| compound | symmetry | theory | cell volume per atom [Å³ per atom] |
|---|---|---|---|
| Mo3Rh2Cu3 | R32, No. 155 | HSE06 | 13.8 |